DFT results

With HISS, we obtain for the fluorine-on-oxygen substitutional defect in amorphous indium-gallium-zinc oxide (In:Ga:Zn molar ratio of 1:1:2) (O site, first coordination shell in the undefected structure: 2 Ga (1.86, 1.88 Å) + 1 Zn (1.99 Å)) (remark: a learned potential made the glass; not checked against measurements; one site in one model) a reaction energy of filling the O vacancy (negative if favourable) (from ½F2, charge 0 when empty and +1 when filled, Fermi level at the conduction band minimum) of -4.40 eV and a reaction energy of filling the O vacancy (negative if favourable) (from ½F2, charge +2 when empty and +1 when filled, Fermi level at the conduction band minimum) of -5.89 eV.
Calculations on N at the coincidence interface of Ru(0001) with O-terminated α-quartz SiO2(0001) (most stable site, one solute atom per 0.82 nm², matched at 13:4 surface cells, rotated by 13.9°, SiO2 strained by -0.9% and -0.9%) with r2SCAN meta-GGA (remark: an idealized interface, with no sites tried inside the SiO2) yield a shortest N-Ru distance from the solute of 1.90 Å, a shortest N-O distance from the solute of 2.59 Å, a Bader charge of the N solute of -0.83 e and a Voronoi volume of the N solute of 13.2 Å³.
Calculations on the gas-phase dissociative electron attachment e⁻ + SiCpH3 → SiCpH2 + H⁻ with B2GP-PLYP-D3(BJ)//ωB97X-D3(BJ) (remark: not checked against measurements) yield a thermochemical threshold energy at 0 K of 3.31 eV.
Calculations on the gas-phase reaction Al(CH3CH(CH2)CH3)Br2 → Al(CH3)Br2 + CH3CHCH2 with optB88-vdW//PBE0-D3(BJ) (remark: not checked against measurements) yield a reaction enthalpy at 298 K of 73.4 kJ/mol.
Calculations on the etch step (*Si)2SiF2 + H2O2(g) → (*Si)SiF2(OH) + *Si(OH) (H2O2 breaking the Si-Si back bond; once the site has reacted with 1 HF) on Si(100)-(2×1):H with one H on each dimer atom (A = 1.18 nm² per surface cell) with rev-vdW-DF2//r2SCAN+rVV10 (remark: not checked against measurements) yield a reaction energy (from the separated reactants to the product) of -4.52 eV and a reaction energy (from the separated reactants to the product, at the best site found) of -4.73 eV.
Calculations on interstitial O2 in amorphous In-Ga-O (In:Ga = 2:1) (at a site next to a void, relaxing in charge state 0 to triplet O2 with one O–In bond of 2.46 Å and the other O not bonded to any metal, Fermi level at the CBM, relative to O2 gas) with HSE06 hybrid DFT (remark: a learned potential made the glass; not checked against measurements, and a related check on crystals missed; without dispersion; one site in one model) yield a formation energy (charge 0) of 2.48 eV, a formation energy (charge -1) of 1.10 eV and a formation energy (charge -2) of 0.32 eV.
With HSE06-D3(BJ)//r2SCAN+rVV10, we obtain for an inhibitor layer of butylphosphonic acid (bound by BuPO3H2 + OH* → PC4H10O3* + H2O) on amorphous HfO2 with 6.7 OH per nm² (1.19 nm² cell) (remark: r2SCAN+rVV10 missed its lab check on layers' densities and losses; one patch of a glass that a learned potential made; sensitive to the site; some protons have moved) a reaction energy per added molecule (from 0 to 0.8 per nm²) of -2.25 eV, a reaction energy per added molecule (from 0.8 to 1.7 per nm²) of -2.17 eV, a reaction energy per added molecule (from 1.7 to 2.5 per nm²) of -2.02 eV, a reaction energy per added molecule (from 2.5 to 3.3 per nm²) of -1.35 eV and a reaction energy per added molecule (from 3.3 to 4.2 per nm²) of -1.06 eV.
Calculations on wurtzite AlN alloyed with Y at 8.33% of the cation sites ((0001) film, -1% biaxial strain, one Al44Y4N48 SQS) with HSE06 on r2SCAN+rVV10 geometries (remark: this method missed its lab check) yield a calculated band gap (counting any defect levels) of 5.03 eV.
Calculations on one Ni dopant at a first-layer Ta lattice site of the Ta(110) slab with r2SCAN+rVV10 on rescaled rev-vdW-DF2 geometries (remark: the same calculation in rev-vdW-DF2 missed its lab check on pure metals) yield a substitution energy (Ni taken from ferromagnetic solid Ni, Ta returned to solid Ta) of -0.30 eV and a segregation energy (from the like site 4.6 Å deep, negative if this site is favored) of -0.41 eV.
Calculations on the dissociation of FeBr(CO)4⁻ into Fe(CO)4 and Br⁻ in the gas phase with ωB97M-V//ωB97X-D3(BJ) (remark: not checked against measurements; the double hybrid and the other functionals disagree; a ground state's spin is unsure) yield a dissociation energy at 0 K of 1.79 eV.
With r2SCAN meta-GGA, we obtain for bismuth at the Σ5 (210)[001] symmetric tilt grain boundary in fcc copper (Cu-site substitution, d = 2.6 Å from the GB plane, GB area per solute 0.86 nm²) (remark: this method missed its lab check) a segregation energy from a substitutional site in bulk Cu (negative if bound) of -0.29 eV.
Calculations on an isolated pair of neutral Ti and Ga atoms (lowest electronic state found, relative to the separate atoms) with scalar-relativistic Hartree-Fock (remark: not checked against measurements) yield an interaction energy (1.2 Å apart) of 44.89 eV, an interaction energy (1.3 Å apart) of 30.47 eV, an interaction energy (1.4 Å apart) of 21.18 eV, an interaction energy (1.5 Å apart) of 14.84 eV, an interaction energy (1.6 Å apart) of 10.28 eV and an interaction energy (1.8 Å apart) of 4.870 eV.
With r2SCAN on r2SCAN+rVV10 geometries, we obtain for a surface Ru atom (bonded to 9 Ru, and to O of the adsorbate; 0.1 Å above the adsorbate-free surface's top heavy atom; one of 3 alike) beside reacted N2O (split into N2 (on Ru) and O (on Ru)) on pristine ruthenium (0001) substrate (adsorption density 0.99 nm⁻²) (remark: other products may be lower) a Bader charge of Ru (ground state) of 0.21 e and a Bader charge of Ru (with the core hole, counting its charge) of -0.09 e.
Calculations on gaseous RhI3 (name: rhodium triiodide) with ωB97X-D3(BJ) (remark: a ground state's spin is unsure) yield a Hirshfeld charge on the Rh atom of 0.24 e and a Hirshfeld charge on each I atom of -0.08 e.
With DFT (PBEsol), we obtain for a Ga-on-Al substitution (Ga_Al) in theta-copper dialuminide in I4/mcm (remark: not checked against measurements) a change in formation energy at a hydrostatic volume change of -1.5% of 4 meV, a change in formation energy at a hydrostatic volume change of +1.5% of -4 meV, a change in formation energy at -2% biaxial strain in the (001) plane of 5 meV, a change in formation energy at +2% biaxial strain in the (001) plane of -4 meV, a change in formation energy at -1% strain under uniaxial stress along [100] of 1 meV and a change in formation energy at +1% strain under uniaxial stress along [100] of -1 meV.
With r2SCAN meta-GGA, we obtain for wurtzite-type ZnO with sodium substituted on 4.17% and scandium on 4.17% of the cation sites (zero stress, single Zn44Na2Sc2O48 SQS, monodomain state) (remark: not checked against measurements) a piezoelectric constant e33 of 1.36 C/m², a piezoelectric constant e31 of -0.61 C/m², a piezoelectric constant e15 of -0.46 C/m² and a piezoelectric constant e31,f of a clamped film of -1.37 C/m².